low-density a-InGaZnO$_4$ (ρ = 5.53 g/cm³), O atom (neighbours Ga at 1.92 Å (which has 4 O), Zn at 1.98 Å (4 O), In at 2.27 Å (4 O), In at 2.33 Å (6 O); 3.16 Å from the defect) at an O vacancy (charge +1; the missing O was bonded to 1 In, 1 Ga and 1 Zn; nearest metals In at 2.3 Å, Zn at 2.3 Å, Ga at 2.6 Å, Zn at 3.2 Å and Zn at 3.4 Å) / HSE06 on r²SCAN geometries (remark: a learned potential made the glass; it may ionize in a larger cell) / net s spin on the atom (in its PAW sphere) 0.009 electrons / net p spin on the atom (in its PAW sphere) 0.038 electrons